Computed values

amorphous InGaZnO$_{4}$, O atom (bonded to 1 In, 1 Ga and 2 Zn; 3.28 Å from the defect) at an O vacancy holding two H (charge 0; as two H on metals; the missing O was bonded to 1 In, 1 Ga and 1 Zn; nearest metals Ga at 1.9 Å, Zn at 2.3 Å, In at 2.5 Å, Ga at 2.8 Å and Ga at 3.1 Å)
functional: LAK on r²SCAN geometries
remark: such values missed their lab check; a learned potential made the glass; includes a lasting rearrangement of the glass
nuclear quadrupole coupling constant C_Q of ¹⁷O: 0.93 MHz

gas-phase reaction CF2CO → CF2 + CO
functional: r²SCAN-D4//PBE0-D3(BJ)
remark: not checked against measurements
ΔH_298K of reaction: 52.4 kJ/mol

Ta [Im-3m], interstitial Cu
functional: PBEsol on r²SCAN geometries
remark: not checked against measurements
Cu defect formation energy (reference: elemental bulk Cu): 3.78 eV

ZrO2 [Pca21], interstitial F, in the growth that favours it most, with chemical potentials relative to the elements of -2.82 eV for F
functional: r²SCAN with HSE06 band edges
remark: a lower state may be missing; the guest may have taken a host atom's site; not checked against measurements
defect formation energy ΔH$_{D}$,q (q = +1, E$_{F}$ = E$_{V}$): 0.45 eV

Ni2Al3 [P-3m1], off-center N on Ni's site
functional: PBEsol + defect scattering theory
remark: not checked against measurements
average residual resistivity per at.% over crystal directions, dilute limit: 25.4 μΩ cm per at.%

gas-phase reaction Ni(CO)3(CNMe) → Ni(CO)2(CNMe) + CO, CNMe: methyl isocyanide
functional: PBE0-D3(BJ)
d$_{reactant}$(Ni-C), leaving ligand: 1.793 Å
total Wiberg-Mayer bond order to the leaving ligand: 0.63
relaxed force constant of the breaking bond: 235 N/m
QTAIM charge of the leaving ligand in the reactant: -0.17 e
ΔE$_{elec}$ for dissociation into unrelaxed fragments: 170 kJ/mol

Si(111) covered by 1 ML H (one per top Si atom), etch step (*Si)SiH2Cl + H2O(g) → *SiH + SiH2Cl(OH)(g) (H2O breaking the last Si-Si back bond), A = 1.15 nm² per surface cell
functional: rev-vdW-DF2//r²SCAN+rVV10
remark: not checked against measurements
adsorption energy E$_{ads}$ prior to reaction, with negative values for exothermic adsorption: -0.19 eV
energy of reaction between the separated reactants and the separated products: -0.59 eV
energy of the adsorbed product state with respect to the separated reactants: -0.78 eV
reaction energy of the product desorption step: 0.19 eV

ZnO, point defect In$_{\mathrm{Zn}}$, charge state +1, free-carrier scattering neglected, defect concentration 1 × 10²⁰ cm⁻³, T = 300 K, RTA
functional: HSE06 (partly with r²SCAN force constants) + T-matrix and Boltzmann transport
remark: the same calculation in r2SCAN missed its lab check on dopants that give free carriers; the defect's scattering is probably a little low
50% accumulation frequency of the lattice thermal conductivity: 1.9 THz
phonon mean free path ℓ at which the normalised accumulated κ is 50%: 160 nm